Simulation summary

r²SCAN+rVV10 run on MgSe3Zn2 in Cc finished: surface area fraction of the dominant form on the equilibrium crystal shape = 33 %, equilibrium morphology sphericity = 0.90